GGA-PBEsol gives a neutral vacant Nb site (Va_Nb) (site 1 of 3) in ordered Ta1.25Nb0.75C (space group Cm) (36-atom supercell, elemental reference states) a formation enthalpy of 5.1 eV. r2SCAN meta-GGA gives P substituting for Se in La5CSe4 (space group I4) (1 in 12) a density of states within about 0.4 eV of the Fermi energy of 0.433 states/eV per atom.